Simulation summary

Formula & Case & Method & Remark & Electronic adsorption energy ΔE$_{ads}$, exothermic negative [eV] \\
\hline
SiMe3(NMe2) adsorbed on bare In0.5Ga0.5As(110) & molecularly adsorbed at 0.69 per nm² & ωB97M-V//r2SCAN+rVV10 & the same calculation in r2SCAN+rVV10 missed its lab check; the alloy is an ordered stand-in & -1.29 \\